Calculated properties

crystal	method	memory window [V]	log10 of the retention time in s	log10 of the erase time in s
three-coordinated vacancy in the HfO2 layer of a HfO2 (4 nm)/SiO2 (3.85 nm) stack	HSE06 defect levels and relaxation energies in a Poisson and trap-rate device model	4.45	9.96	0.393